DFT results

Y2MnPt9 [I4/mmm], on the lattice of Sc2MnPt9 / r²SCAN / net magnetic moment 0.40 μB per atom